rock-salt SrSe (Fm-3m): calculated and measured properties

### LO phonon
| source | value | notes |
|---|---|---|
| LDA | 204 cm⁻¹ | calculated |
| PBEsol | 199 cm⁻¹ | calculated |
| r2SCAN | 202 cm⁻¹ | calculated |
| HSE06 | 201 cm⁻¹ | calculated |
| HSE06+D3 | 213 cm⁻¹ | calculated |
| PBE0 | 202 cm⁻¹ | calculated |
| BLYP | 188 cm⁻¹ | calculated |
| r2SCAN+D3 | 206 cm⁻¹ | calculated |
| RPBE | 188 cm⁻¹ | calculated |
| r2SCAN+rVV10 | 206 cm⁻¹ | calculated |
| revPBE | 189 cm⁻¹ | calculated |
| r2SCANh | 204 cm⁻¹ | calculated |
| PBE+D3 | 201 cm⁻¹ | calculated |
| PBE | 193 cm⁻¹ | calculated |
| measured | 201 cm⁻¹ | - |